First-principles data

optB88-vdW//r2SCAN+rVV10 gives the reaction [C6H5N]H* + Hf(NMe2)4 → [C6H5N]Hf(NMe2)3* + HNMe2 (Hf(NMe2)4 = tetrakis(dimethylamido)hafnium) at a full inhibitor layer of aniline (bound by aniline → C6H6N* + H*; 1.7 per nm²), less one molecule per cell, on amorphous HfO2 with no terminating surface groups (simulation cell cross-section 1.19 nm²) (remark: not checked against measurements; one patch of a glass that a learned potential made; the reference layer relaxed to a lower form) an ETS relative to the separated reactants of -1.78 eV, a barrier height measured from the adsorbed state of 1.21 eV, a reaction energy with the products still adsorbed, referenced to the separated reactants of -2.66 eV and a ΔEr for non-interacting reactants going to non-interacting products of -1.91 eV. transition-state theory on optB88-vdW//r2SCAN+rVV10 predicts that tetrakis(dimethylamido)molybdenum adsorbed on a full inhibitor layer of bis(dimethylamino)dimethylsilane (bound by SiMe2(NMe2)2 + H* → SiC4H12N* + C2H7N; 2.1 per nm²) on amorphous SiO2 surface bearing 4.1 OH groups per nm² (supercell area 1.45 nm², p_gas = 10 Pa) (remark: not checked against measurements; one patch of a glass that a learned potential made; the slab has a lower form; with estimated vibrations) has a log10 of the fractional coverage of physisorbed or chemisorbed intact molecules in equilibrium with the gas at 250 °C, not counting reactions of -7.0.